[PBEsol+DMFT] Co3PtNi2 (P3m1, No. 156): computed energy gap = 0.00 eV
[LAK] TiPtNi2Si4 (Pm), -1% uniaxial strain along [001]: DOS near EF (about ±0.2 eV) = 0.494 states/eV per atom